Computed values

Crystal, System, Method, Remark, Result
hydroxylated (0001) surface of α-quartz SiO2 with 9.7 geminal Si-OH groups per nm², "etch step (*O)2SiF2 + H2S(g) → (*O)SiF2(SH) + *OH (H2S breaking the Si-O back bond), 1.44 nm² cell", HSE06-D3(BJ)//r2SCAN+rVV10 with a ωB97M-V cluster correction, r2SCAN+rVV10 missed its lab check on barriers; a higher saddle may lie on the way, "E_act (adsorbed reactants → TS) 2.25 eV; transition-state energy minus the sum of the isolated reactant energies 1.75 eV; Ea,rev 1.32 eV"
dimerized Si(100)-(2×1) with one terminal Si-Cl bond per dimer atom, "etch step (*Si)2(*SiCl)Si• + CF3I(g) → (*Si)2(*SiCl)SiI + CF3(g) (the dangling bond taking I from CF3I), 1.18 nm² cell", r2SCAN+rVV10, this method missed its lab check on barriers; no saddle was found; semilocal DFT tends to lower or remove radicals' barriers, "energy barrier measured from the path's initial state 0.00 eV; overall reaction barrier, taken as the greatest climb from any state to a later one on the energy profile including desorption 0.16 eV"
"Ru (0001), bare", "reaction TiCl4 → TiCl4* (between the inhibitors) at a full inhibitor layer of bis(dimethylamino)dimethylsilane (bound by SiMe2(NMe2)2 → SiC6H17N2* + ½ H2; 1.9 per nm²), 1.57 nm² cell", r2SCAN+rVV10, "not checked against measurements; the adsorbed precursor is ionized, so this holds only at about one per cell; the inhibitors move aside, over an unknown barrier; the top may be a constrained point on the way into the layer", surface reaction barrier starting from the adsorbed state 0.03 eV
fluorinated (-111) surface of monoclinic HfO2 with 18.3 F atoms per nm², "ligand transfer F* + Zn(CH3)2 → CH3* + ZnF(CH3), which hands CH3 to a top Hf atom (originally bonded to 5 F and 3 O), 1.31 nm² cell", RPBE//r2SCAN+rVV10, "r2SCAN+rVV10 missed its lab check on barriers; a lower path may exist; the starting site has a lower form; the surface is metastable, as it has a lower form", "E(TS) − E(adsorbed state) 1.08 eV; relative energy of the transition state, with the separated reactants as zero 1.43 eV; reverse activation barrier relative to the adsorbed products 1.86 eV; effective barrier including desorption, defined as the largest rise from any state to a later state 1.76 eV"
"2×1-reconstructed Si0.5Ge0.5(100) surface, one H per dimer atom", "etch step (*Ge)Ge(OH)3 + H2O(g) → *GeH + Ge(OH)4(g) (H2O breaking the last Ge-Ge back bond; once the site has reacted with 2 H2O), 1.22 nm² cell", HSE06-D3(BJ)//r2SCAN+rVV10, r2SCAN+rVV10 missed its lab check on barriers; one random arrangement of the alloy, "E(TS) − E(adsorbed state) 1.65 eV; relative energy of the transition state, with the separated reactants as zero 1.21 eV; reverse activation barrier relative to the adsorbed products 1.38 eV"
hydrogen-passivated germanium (110) surface outside the reaction site, "reaction SiHCl3(g) → SiHCl2* + Cl* (dissociative adsorption) at two bonded surface atoms (bare Ge and bare Ge), 1.36 nm² cell", HSE06-D3(BJ)//r2SCAN+rVV10 with a ωB97M-V cluster correction, r2SCAN+rVV10 missed its lab check on barriers, "barrier height referenced to the adsorbed state 0.55 eV; ΔE‡ measured from the infinitely separated reactants 0.06 eV; Ea,rev 1.80 eV; overall reaction barrier, maximum energy rise from any state to a subsequent state 0.55 eV"
a-Al2O3 with a surface OH coverage of 7.2 per nm², "reaction O-H* + acetone → O-(acetone·H)*, 1.11 nm² cell", optB88-vdW//r2SCAN+rVV10, r2SCAN+rVV10 missed its lab check on barriers; includes a surface proton's move; one patch of a glass that a learned potential made; the slab has a lower form, surface reaction barrier starting from the adsorbed state 1.20 eV
bare Co(0001), "reaction C6H6N* + H2O → aniline + OH* at a full inhibitor layer of aniline (bound by aniline → C6H6N* + ½ H2; 2.0 per nm²), 1.47 nm² cell", RPBE//r2SCAN+rVV10, r2SCAN+rVV10 missed its lab check on layers' densities and losses; an unconfirmed saddle; includes a rearrangement of the surface; the reference surface isn't in its lowest form; the saddle covers only part of the step; the top comes before the co-reactant splits, surface reaction barrier starting from the adsorbed state 0.05 eV
4H-SiC(0001) surface with each topmost Si atom terminated by one H atom, "etch step (*C)2SiF2 + HF(g) → (*C)SiF3 + *CH (HF breaking the Si-C back bond; once the site has reacted with 1 HF), 0.98 nm² cell", HSE06-D3(BJ)//r2SCAN+rVV10, r2SCAN+rVV10 missed its lab check on barriers; on the hexagonally stacked one of this polytype's two terraces, E_act (adsorbed reactants → TS) 2.20 eV; transition-state energy minus the sum of the isolated reactant energies 2.00 eV
β-Si3N4(0001) surface with 6.0 OH groups and 6.0 NH groups per nm², "etch step (*N)2(*NH)SiF + HF(g) → (*N)2SiF2···*NH2 (HF adding across the Si-N back bond (to *NH)), 1.50 nm² cell", r2SCAN+rVV10, "this method missed its lab check on barriers; the surface is metastable, as it has a lower form", "E_act (adsorbed reactants → TS) 1.13 eV; transition-state energy minus the sum of the isolated reactant energies 0.65 eV; Ea,rev 0.41 eV"
clean Si(001)-2×1 whose outermost atomic layer is Sb, "reaction Si (adatom) + Sb (top layer) → Si (top layer) + Sb (adatom) (an adatom's exchange into the top layer), 2.36 nm² cell", r2SCAN+rVV10, not checked against measurements, "activation barrier 0.69 eV; Ea,rev 1.03 eV"
"H-covered, 2×2-reconstructed In0.5Ga0.5P(001) surface", "reaction InCH3(g) + H* → InH(CH3)* (insertion in a surface bond) at a surface P atom, one H on each dimer, 1.28 nm² cell", rev-vdW-DF2//r2SCAN+rVV10, not checked against measurements; one random arrangement of the alloy, "barrier height referenced to the adsorbed state 0.72 eV; ΔE‡ measured from the infinitely separated reactants -0.02 eV; Ea,rev 0.96 eV"